Simulation summary

The (10-10) facet of trigonal hafnium vanadium nitride (Hf2VN3) (space group P-3m1) (film thickness 8.1 Å) was studied in DFT-r2SCAN (remark: doubtful), where its density of states within about 0.2 eV of the Fermi level equals 0.454 states/eV per atom.
A bromine substitutional on tellurium (Br_Te) in orthorhombic ScTeS (space group Cmcm) (1-in-12 replacement) was studied in PET-OMat-S (machine-learned potential), where its substitution energy equals -1.2 eV.
Within DFT-r2SCAN, a chlorine substitutional on selenium (Cl_Se) (site 1 of 2) in rhombohedral sodium rhodium selenide (NaRhSe2) (space group R3m) (25% Cl-doped) is found to have a lattice constant a of 3.746 Å, a lattice constant c of 20.48 Å, a mean distance from the doped site to its 3 nearest neighbours of 2.710 Å and a change in volume per atom of 0.632 %.
Within DFT-r2SCAN, a molybdenum substitutional on tin (Mo_Sn) in stannite Cu2CdSnS4 (1-in-5 replacement) is found to have a substitution energy of 0.2 eV.
Within DFT-PBEsol, BaMg2Ag4Zn (space group R-3m) is found to have a formation energy of -0.2 eV/atom.
A neutral vacant magnesium site (Va_Mg) (site 1 of 3) in monoclinic Mg3Cd3S5Se (space group Pm) (24-atom supercell) was studied in DFT-r2SCAN, where its mean outward shift of the defect site's first shell of neighbours equals 0.081 Å and its largest shift of a host atom equals 0.354 Å.
A cobalt substitutional on copper (Co_Cu) in wurtzite-stannite Cu2HgSiSe4 (1-in-8 replacement) was studied in DFT-r2SCAN, where its computed widest gap near the Fermi level equals 0.233 eV and its computed gap between filled and empty levels equals 0.000 eV.
Within DFT-PBEsol, an arsenic substitutional on oxygen (As_O) (4-fold site) in monoclinic barium lanthanum tantalum oxide (Ba2LaTaO6) (space group C2/m) (1-in-24 replacement) is found to have a net spin moment of the cell of 1 μB and a largest spin moment on one atom of 0.368 μB.